Simulation summary

[PBEsol] tantalum arsenide (TaAs2) [C2/m], (110) face, thickness t = 9.5 Å (remark: doubtful: it includes the strain energy of another functional's geometry): surface energy = 1.61 J/m2
[MACE-MPA-0 (machine-learned potential)] InBAs2 [P3m1], (11-20) surface, 7.5 Å film: surface energy = -0.02 J/m2
[PBEsol] hafnium niobium nitride (HfNbN2) [P-6m2], (11-20) face, thickness t = 9.1 Å (remark: doubtful: it includes the strain energy of another functional's geometry): surface energy = 2.67 J/m2
[LDA] (100)-oriented marcasite-type RuAs2 surface [Pnnm], thickness t = 10.9 Å (remark: doubtful: it includes the strain energy of another functional's geometry): surface energy = 2.45 J/m2
[revTPSS] chalcopyrite CdGeAs2 [I-42d], (110) surface, 6.3 Å film (remark: doubtful: it includes the strain energy of another functional's geometry): surface energy = 0.49 J/m2
[PW91] (11-20)-oriented intermetallic MoRu surface [P-6m2], thickness t = 9.7 Å (remark: doubtful: it includes the strain energy of another functional's geometry): surface energy = 2.58 J/m2
[PET-OMAD-S (machine-learned potential)] In4P2AsSb [Cm], (010) surface, 6.6 Å film: surface energy = 0.57 J/m2
[WC] Pt3Pd2 [C2/m], (001) surface, 4.4 Å film (remark: doubtful: it includes the strain energy of another functional's geometry): surface energy = 2.25 J/m2
[LDA] (010)-oriented ordered LiGa0.5Al0.5O2 surface [C2/m], thickness t = 7.2 Å (remark: doubtful: it includes the strain energy of another functional's geometry): surface energy = 2.10 J/m2
[PBE] IrNi2Au [Pmmm], (110) surface, 8.7 Å film: surface energy = 1.54 J/m2
[PBE] tungsten molybdenum silicide (WMo2Si6) [C222], (001) face, thickness t = 6.6 Å (remark: doubtful: it includes the strain energy of another functional's geometry): surface energy = 1.97 J/m2
[PBEsol] (010)-oriented ordered Ga0.5Al0.5Sb surface [Pmc2_1], thickness t = 15.0 Å: surface energy = 0.55 J/m2
[PBEsol] RhCo [P63/mmc], (10-10) surface, 4.5 Å film: surface energy = 2.38 J/m2
[PBE+D3(BJ)] Si2CGe [Pmn21], (100) surface, 4.9 Å film (remark: doubtful: it includes the strain energy of another functional's geometry): surface energy = 1.23 J/m2
[PBE] (11-20)-oriented HgSiN2 surface [P3m1], thickness t = 7.8 Å (remark: doubtful: the cells may differ in a second way, such as a distortion that only some of them made, so their differences needn't come from the stated change): surface energy = -0.72 J/m2
[SevenNet-0+D3(BJ) (machine-learned potential)] rutile (TiO2), (101) face, thickness t = 9.9 Å: surface energy = 1.21 J/m2; vs experiment: TiO2 (rutile, P42/mnm): mean surface energy = 2.2 J/m² (anhydrous surface)
[SevenNet-0 (machine-learned potential)] (100)-oriented D023 ZrAl3 surface [I4/mmm], thickness t = 10.0 Å: surface energy = 1.52 J/m2
[PBEsol] vanadium rhenium boride (VReB4) [P-6m2], (11-20) face, thickness t = 8.6 Å: surface energy = 3.67 J/m2
[PET-MAD-S 1.6 (machine-learned potential)] (11-20)-oriented ordered Mg0.5Zn0.5Te surface [P3m1], thickness t = 11.2 Å: surface energy = 0.31 J/m2
[MACE-MPA-0 (machine-learned potential)] MnFeTe2 [P-3m1], (11-20) surface, 8.3 Å film: surface energy = 0.39 J/m2
[PBE+D3] zinc-blende AlAs [F-43m], (110) surface, 14.2 Å film (remark: doubtful: it includes the strain energy of another functional's geometry): surface energy = 0.90 J/m2
[PET-OMat-S (machine-learned potential)] (001)-oriented Pt surface [Fm-3m], thickness t = 11.8 Å: surface energy = 1.89 J/m2; vs experiment: Pt (Fm-3m): mean surface energy = 2.28 J/m² (solid at melting point)
[PBEsol] Rb2PtI6 [Fm-3m], (111) surface, 19.3 Å film: surface energy = 0.07 J/m2
[PET-OMat-S (machine-learned potential)] (10-11)-oriented trigonal Te surface [P3_121], thickness t = 9.6 Å: surface energy = 0.09 J/m2
[r²SCAN] (010)-oriented intermetallic CoPd2Ni3 surface [Amm2], thickness t = 5.6 Å (remark: doubtful: it includes the strain energy of another functional's geometry): surface energy = 2.03 J/m2
[r²SCAN] (010)-oriented ZrGa2-type TiAl2 surface, thickness t = 6.1 Å: surface energy = 1.71 J/m2
[PBE] GaAl2PAs2 [I-4m2], (100) surface, 4.0 Å film: surface energy = 0.56 J/m2
[PBEsol] (100)-oriented TiNiGeSi surface [Pmn2_1], thickness t = 3.8 Å: surface energy = 1.42 J/m2
[PET-OMat-S (machine-learned potential)] (001)-oriented eta-AuSn4 surface [Ccce], thickness t = 9.8 Å: surface energy = 0.41 J/m2
[PBEsol] (11-20)-oriented ordered Ga0.5Al0.5P surface [P3m1], thickness t = 7.6 Å (remark: doubtful: it includes the strain energy of another functional's geometry): surface energy = 0.85 J/m2
[PBE] (11-20)-oriented ordered ZnS0.5Te0.5 surface [R3m], thickness t = 4.0 Å (remark: doubtful: it includes the strain energy of another functional's geometry): surface energy = 0.19 J/m2
[PET-OMAD-S (machine-learned potential)] tin silicide (SnSi2) [I4_1/amd], (110) face, thickness t = 5.2 Å: surface energy = 1.08 J/m2